Calculated properties

Within HSE, the C-Y pair (C$_{\mathrm{O}}$–Y$_{\mathrm{Hf}}$) in monoclinic HfO$_2$ (charge 0, spin 1/2, on the O site with 3 Hf at a mean 2.08 Å, about C1 symmetry, nucleus: Hf with 7 O at 2.05 to 2.22 Å, 3.09 Å from the atom with the most spin) (remark: the isotropic part lacks core polarization) is found to have a principal component of A(¹⁷⁷Hf) with the smallest absolute value of 11.1 MHz, an intermediate-magnitude principal value of the ¹⁷⁷Hf hyperfine tensor of 11.4 MHz and a ¹⁷⁷Hf principal hyperfine coupling constant (largest in magnitude) of 13.7 MHz.